r²SCAN run on calcium-ferrite-type CaGa₂O₄ [Pnma, No. 62] finished: theoretical density = 5.63 g/cm^3, energy above the lowest-energy combination of other phases = 8 meV atom⁻¹, cohesive energy Ec = 5.18 eV/atom
r²SCAN run on WRe₈C [R3m, No. 160] finished: theoretical density = 20.13 g/cm^3, energy above the lowest-energy combination of other phases = 134 meV atom⁻¹, cohesive energy Ec = 7.49 eV/atom, D(EF) = 0.72 per eV per atom